At the HSE level, O-deficient site (V_O) with added H close to the a-HfO2/a-InGa3Zn2O8 interface (0.7 Å into the a-InGa3Zn2O8 from interface 1) (remark: one site in one model; includes a wider rearrangement of the stack; the passivant doesn't stay bonded at the defect; not checked against measurements) shows a binding energy (positive if bound) relative to a free H atom (charge +1 before and after) of 3.45 eV.

According to HISS, O-deficient site (V_O) with added H close to the a-SiO2/a-InGaZnO4 interface (6.3 Å into the a-InGaZnO4 from interface 2) (remark: one site in one model; an unsure charge correction; a lower structure may be missing; not checked against measurements) has a binding energy (positive if bound) relative to a free H atom (Fermi level at the CBM of amorphous InGaZnO4) of 2.62 eV.

At the HSE level, O-deficient site (V_O) with added H close to the a-HfO2/a-InGaZn4O7 interface (0.2 Å into the a-HfO2 from interface 1) (remark: one site in one model; includes a wider rearrangement of the stack; not checked against measurements) shows a binding energy (positive if bound) relative to a free H atom (charge +1 before and after) of 3.55 eV.

According to HISS, an O vacancy with added H near the interface of amorphous Al2O3 on amorphous InGaZnO4 (0.4 Å into the amorphous Al2O3 from interface 2) (remark: one site in one model; includes a wider rearrangement of the stack; an unsure charge correction; a lower structure may be missing; the passivant doesn't stay bonded at the defect; not checked against measurements) has a binding energy (positive if bound) relative to a free H atom (charge +2 before and after) of 1.81 eV, a binding energy (positive if bound) relative to a free H atom (Fermi level at the VBM of amorphous InGaZnO4) of 6.69 eV, a binding energy (positive if bound) relative to a free H atom (Fermi level at mid-gap of amorphous InGaZnO4) of 4.92 eV and a binding energy (positive if bound) relative to a free H atom (Fermi level at the CBM of amorphous InGaZnO4) of 3.14 eV.

According to HSE, Al on In's site with added H near the interface of amorphous Al2O3 on bixbyite In2O3(001) (3.7 Å into the bixbyite In2O3 from interface 1) (remark: one site in one model; not checked against measurements) has a binding energy (positive if bound) relative to a free H atom (Fermi level at the VBM of bixbyite In2O3) of 5.21 eV, a binding energy (positive if bound) relative to a free H atom (Fermi level at mid-gap of bixbyite In2O3) of 3.91 eV and a binding energy (positive if bound) relative to a free H atom (Fermi level at the CBM of bixbyite In2O3) of 2.61 eV.

At the HISS level, N on O's site with added H near the interface of amorphous HfO2 on amorphous In3GaZn2O8 (6.4 Å into the amorphous In3GaZn2O8 from interface 1) (remark: one site in one model; includes a wider rearrangement of the stack; not checked against measurements) shows a binding energy (positive if bound) relative to a free H atom (charge +2 before and after) of 3.14 eV.